r2SCAN+D3(BJ) gives orthorhombic TaMoWReSe₈ (Pmm2, No. 25) a formation energy referenced to the Pmm2 phases of TaMo₂ReSe₈ and TaW₂ReSe₈ of 1.351 meV per atom and a Hill-averaged Poisson ratio of 0.216.